Calculations on the reaction O-GaMe2* → O-Ga(CH2)* + CH4 (hydrogen transfer between ligands; following O-H* + GaMe3 → O-GaMe2* + CH4; the grafted Ga is bonded to one O and one OH of the surface) on SiO₂(101) surface (α-cristobalite) bearing 4.9 OH/nm² as single silanols (1.63 nm² supercell) with ωB97M-V//r²SCAN+rVV10 with a CCSD(T) cluster correction (remark: not checked against measurements; a lower path may exist) yield an E_act of 4.00 eV. Calculations on the reaction NH2* + Hhfac → hfac* + NH3 (Hhfac = hexafluoroacetylacetone (enol)) on a-Si₃N₄ slab terminated by NH₂ (4.3 nm⁻²) and NH (4.3 nm⁻²) (surface cell area 1.16 nm²) with optB88-vdW//r²SCAN+rVV10 (remark: r2SCAN+rVV10 missed its lab check on barriers; a lower path may exist; its edge-sharing tetrahedra may be unusually reactive; one patch of a glass that a learned potential made; the slab has a lower form) yield a barrier height measured from the adsorbed state of 0.75 eV and an ETS relative to the separated reactants of -0.21 eV. With optB88-vdW//r²SCAN+rVV10, we obtain for the reaction Ge-H* + AsH3 → Ge-AsH2* + H2 on Si0.5Ge0.5(100)-(2×1), with one H on each dimer atom (1.22 nm² cell) (remark: r2SCAN+rVV10 missed its lab check on barriers; one random arrangement of the alloy) a barrier height measured from the adsorbed state of 1.69 eV and an ETS relative to the separated reactants of 1.42 eV. With r²SCAN+rVV10, we obtain for the etch step (*Si)SiH2Cl + H(g) → *Si• + SiH3Cl(g) (H• breaking the last Si-Si back bond) on Si(111) with one H on each top Si atom (1.15 nm² supercell) (remark: this method missed its lab check on barriers; no saddle was found; semilocal DFT tends to lower or remove radicals' barriers) an activation energy from the initial state of 0.00 eV and a max_(i<j) (Ej − Ei) along the reaction path, including desorption of 0.24 eV. With optB88-vdW//r²SCAN+rVV10, we obtain for the reaction MoO2Cl2 → MoO2Cl* + Cl* at a full inhibitor layer of acetic acid (bound by AcOH → C2H3O2* + ½ H2; 7.4 per nm²) on bare W(110) (1.48 nm² cell) (remark: not checked against measurements; from a constrained structure, not a true saddle; the adsorbed precursor is ionized, so this holds only at about one per cell; the inhibitors move aside, over an unknown barrier) a barrier height measured from the adsorbed state of 1.74 eV. Calculations on the reaction Hf(NEtMe)4 → Hf(NEtMe)3* + NEtMe* (Hf(NEtMe)4 = tetrakis(ethylmethylamido)hafnium) on adsorbate-free amorphous Al₂O₃ (surface cell area 1.11 nm²) with rev-vdW-DF2//r²SCAN+rVV10 (remark: r2SCAN+rVV10 missed its lab check on barriers; an unconfirmed saddle; crowded by its periodic images; includes a rearrangement of the surface; one patch of a glass that a learned potential made) yield a barrier height measured from the adsorbed state of 1.11 eV. Calculations on the reaction O-H* + Ru(EtCp)2 → O-Ru(EtCp)* + EtCpH (Ru(EtCp)2 = bis(ethylcyclopentadienyl)ruthenium) at a full inhibitor layer of acetylacetone (enol) (bound by Hacac + OH* → C5H7O2* + H2O; 3.3 per nm²) on amorphous HfO2 with 6.7 OH per nm² (1.19 nm² cell) with rev-vdW-DF2//r²SCAN+rVV10 (remark: not checked against measurements; a higher saddle may lie on the way; a surface atom is drawn up, over an unknown barrier; an unconfirmed saddle; crowded by its periodic images; one patch of a glass that a learned potential made) yield a barrier height measured from the adsorbed state of 4.19 eV. Calculations on the reaction C2H2(g) → C2H2* (addition to dangling bonds; one C atom bonds to each site) at the two atoms of one dimer (bare Ge and bare Ge) on otherwise H-covered Ge(001)-2×1 (2.56 nm² cell) with r²SCAN+rVV10 (remark: this method missed its lab check on barriers) yield a ΔE‡ (from the adsorbed state) of 0.18 eV, an ETS relative to separated reactants of -0.31 eV and an activation energy for the back reaction of 1.85 eV. With ωB97M-V//r²SCAN+rVV10, we obtain for the etch step (*F)2(*O)2(*OH)Zn → the surface without it + ZnF2(g) (ZnF2 leaving; once the site has reacted with 2 HF) on clean surface of amorphous InGaZnO₄ (1.16 nm² supercell) (remark: not checked against measurements; one patch of a glass that a learned potential made; other bonds change too; the products lie above the transition state; the saddle covers only part of the step) an E_act of 1.20 eV and a max_(i<j) (Ej − Ei) along the reaction path, including desorption of 2.99 eV. With HSE06-D3(BJ)//r²SCAN+rVV10, we obtain for the reaction H* + H* → H2(g) (recombinative desorption) at neighbouring atoms of two dimers in one row (Ge-H and Ge-H) on Ge₀.₈₇₅Sn₀.₁₂₅(001)-(2×1) at the Ge in-plane lattice parameter (ε = −1.9%), otherwise clean (2.56 nm² supercell) (remark: r2SCAN+rVV10 missed its lab check on barriers; a state with two lone dangling bonds may have a lower, spin-polarized form; one random arrangement of the alloy) an E_act of 1.41 eV and a reverse barrier from the adsorbed products of 0.51 eV. With HSE06-D3(BJ)//r²SCAN+rVV10, we obtain for the reaction AsH3(g) → AsH2* + H* (dissociative adsorption; AsH2 goes to the Si atom and H to the Sn atom) at the two atoms of one dimer (bare Si and bare Sn) on clean Si(001)-(2×1) surface (2.36 nm² supercell) (remark: r2SCAN+rVV10 missed its lab check on barriers; a lower path may exist) a ΔE‡ (from the adsorbed state) of 1.07 eV, an ETS relative to separated reactants of -0.25 eV and an activation energy for the back reaction of 1.58 eV. With r²SCAN+rVV10, we obtain for the etch step CH2F2(g) → CH2F (on 1 O and 1 Ti) + F (on 1 Ti) (CH2F2 breaking its C-F bond) on (110) face of rutile TiO₂ without adsorbates (1.15 nm² supercell) (remark: not checked against measurements; sensitive to the slab's thickness) a barrier height measured from the adsorbed state of 1.54 eV, a transition state energy with respect to the separated reactants of 0.72 eV, an energy barrier for the back reaction of 2.74 eV and an overall barrier height, max(Ej − Ei) for state j after state i of 1.54 eV.